Computed values

Formula & Symmetry & System & Functional & ⟨σ$_∥$⟩ (tension positive) [GPa] \\
\hline
Ag$_2$AsS$_3$ & Imm2 & (100)-plane biaxial strain: -3% & optB88-vdW & -1.805 \\
ZrW$_2$S$_5$Se & Cm & (001)-plane biaxial strain: +2.25% & rVV10 & 2.258 \\
CaPbHf$_2$O$_6$ & Imm2 & (100)-plane biaxial strain: +3%, cell clamped out of plane & DFT-r2SCAN & 10.70 \\
Ga$_2$Al$_2$As$_3$Sb & C2 & (001)-plane biaxial strain: -1% & mBEEF & -1.258 \\